DFT results

With optB88-vdW//rev-vdW-DF2, we obtain for the reaction CH3CHCH2* → CH3CHCH* + H* on Al/Ni-terminated NiAl(110) (remark: not checked against measurements) a reaction energy for separately adsorbed reactants and products of 0.15 eV.